First-principles data

With r2SCAN+rVV10, we obtain for a surface O atom (bonded to 2 Hf, and to Ti of the adsorbate; 0.5 Å below the adsorbate-free surface's top heavy atom) beside intact adsorbed TiI4 on hydroxylated monoclinic HfO2(-111), with 2.3 terminal OH and 2.3 bridging OH per nm² (coverage 0.76 per nm²) (remark: a bond of the surface opens) a d_min(O–Hf) of 2.18 Å, a longest O–Hf bond length of 2.41 Å and a surface–adsorbate O–Ti bond length of 1.74 Å.